First-principles data

Hf$_2$TiSe$_3$Te$_3$ (P3m1) (uniaxial strain ε = +4.5% along [11-20]) was studied in r²SCAN+D3(BJ), where its mean transverse strain equals -0.901 %. Within DFT-r2SCAN, the Ta-Mo compound Ta$_4$Mo (R-3m) (uniaxial strain ε = +0.75% along [11-20]) is found to have a mean transverse strain of -0.260 %. Within DFT-r2SCAN, In$_2$BP$_3$ (I-4m2) (uniaxial strain ε = +1.5% along [001]) is found to have a mean transverse strain of -0.503 %. Within DFT-r2SCAN, the Zr-Ta-Rh compound ZrTa$_2$Rh$_9$ (P-3m1) (uniaxial strain ε = +1% along [11-20]) is found to have a mean transverse strain of -0.247 %. Within DFT-r2SCAN, LiNbO3-type ZnGeO$_3$ (uniaxial strain ε = +1% along [11-20]) is found to have a mean transverse strain of -0.287 %. InBN2 (P-4m2) (-1.5% uniaxial strain along [001]) was studied in DFT-r2SCAN, where its mean transverse strain equals 0.511 %. Within DFT-r2SCAN, InGaAlAs3 (P3m1) (-1.5% uniaxial strain along [0001]) is found to have a mean transverse strain of 0.328 %. lithium titanium nitride (Li$_2$TiN$_2$) (P-3m1) (uniaxial strain ε = -1.2% along [1-100]) was studied in DFT-r2SCAN, where its mean transverse strain equals 0.268 %.